Computed values

Task: estimate the PBEsol result for La2Mn2CGe2 [C2/m].
Answer: average volume per atom 18.0 Å3/atom

Q: What does PET-OMat-S (machine-learned potential) give for CoNi5Al [I4mm]?
A: The average volume per atom is 11.2 Å3/atom.